{"formula": "Sc3TaIr4", "sg": "I4/mmm", "xc": "r2SCAN meta-GGA", "imaginary part of the interband dielectric function at 0.5 eV": 54, "imaginary part of the interband dielectric function at 0.75 eV": 31, "imaginary part of the interband dielectric function at 1 eV": 20, "imaginary part of the interband dielectric function at 1.25 eV": 19, "imaginary part of the interband dielectric function at 1.5 eV": 18, "imaginary part of the interband dielectric function at 2 eV": 14}
{"formula": "nickel iridium telluride (NiIrTe4)", "sg": "P2/m", "xc": "r2SCAN+rVV10", "imaginary part of the interband dielectric function at 3 eV": 11, "imaginary part of the interband dielectric function at 5 eV": 7.3}
{"formula": "tantalum chromium silicide (TaCrSi)", "sg": "P-62m", "xc": "r2SCAN meta-GGA", "imaginary part of the interband dielectric function at 3 eV": 22, "imaginary part of the interband dielectric function at 5 eV": 9.7}
{"formula": "La6CoNiAg2 intermetallic", "sg": "R-3", "xc": "r2SCAN meta-GGA", "imaginary part of the interband dielectric function at 3 eV": 11, "imaginary part of the interband dielectric function at 5 eV": 5.5}
{"formula": "Cu5ZnGa2", "sg": "I4/mmm", "xc": "r2SCAN meta-GGA", "imaginary part of the interband dielectric function at 0.5 eV": 64, "imaginary part of the interband dielectric function at 0.75 eV": 30, "imaginary part of the interband dielectric function at 1 eV": 15, "imaginary part of the interband dielectric function at 1.25 eV": 12, "imaginary part of the interband dielectric function at 1.5 eV": 11, "imaginary part of the interband dielectric function at 2 eV": 17}
{"formula": "Sc2Ga3Al3 intermetallic", "sg": "Pmmm", "xc": "r2SCAN meta-GGA", "imaginary part of the interband dielectric function at 3 eV": 17, "imaginary part of the interband dielectric function at 5 eV": 12}
{"formula": "Ti2Mn3Ga intermetallic", "sg": "P6_3/mmc", "xc": "r2SCAN meta-GGA", "imaginary part of the interband dielectric function at 3 eV": 17, "imaginary part of the interband dielectric function at 5 eV": 7.6}
{"formula": "Pd6Au5Al intermetallic", "sg": "Immm", "xc": "r2SCAN meta-GGA", "imaginary part of the interband dielectric function at 0.5 eV": 20, "imaginary part of the interband dielectric function at 0.75 eV": 30, "imaginary part of the interband dielectric function at 1 eV": 32, "imaginary part of the interband dielectric function at 1.25 eV": 31, "imaginary part of the interband dielectric function at 1.5 eV": 28, "imaginary part of the interband dielectric function at 2 eV": 17}
{"formula": "Ba3Rh7In2", "sg": "R-3m", "xc": "r2SCAN meta-GGA", "imaginary part of the interband dielectric function at 0.5 eV": 53, "imaginary part of the interband dielectric function at 0.75 eV": 45, "imaginary part of the interband dielectric function at 1 eV": 55, "imaginary part of the interband dielectric function at 1.25 eV": 44, "imaginary part of the interband dielectric function at 1.5 eV": 33, "imaginary part of the interband dielectric function at 2 eV": 20}
{"formula": "cobalt tin arsenide (CoSnAs)", "sg": "P2_1/c", "xc": "r2SCAN meta-GGA", "imaginary part of the interband dielectric function at 3 eV": 25, "imaginary part of the interband dielectric function at 5 eV": 9.2}
{"formula": "lanthanum nickel boride (LaNi2B)", "sg": "P6_222", "xc": "r2SCAN meta-GGA", "imaginary part of the interband dielectric function at 0.5 eV": 47, "imaginary part of the interband dielectric function at 0.75 eV": 51, "imaginary part of the interband dielectric function at 1 eV": 38, "imaginary part of the interband dielectric function at 1.25 eV": 28, "imaginary part of the interband dielectric function at 1.5 eV": 29, "imaginary part of the interband dielectric function at 2 eV": 26}
{"formula": "Hf3FeRu4", "sg": "P4/mmm", "xc": "r2SCAN meta-GGA", "imaginary part of the interband dielectric function at 3 eV": 21, "imaginary part of the interband dielectric function at 5 eV": 12}